DFT results

With PBEsol+DMFT, we obtain for CuAgIrBr6 [R3, no. 146] (-1.2% (0001) biaxial strain) a largest paramagnetic-state d-shell local moment at long times of 0.000 Bohr magnetons, an instantaneous d-shell moment (maximum over sites) of 0.091 Bohr magnetons and a QP mass enhancement of 1.000.
Calculations on Mg3N2 [P-3m1, no. 164] (+3% (11-20) biaxial strain) with DFT (PBEsol) yield a hole effective mass m_h* harmonically averaged over directions of 0.360 m_0, an energy relative to the unstrained structure of 11.48 meV per atom and a mean in-plane stress σ_∥ (positive = tensile) of 5.489 GPa.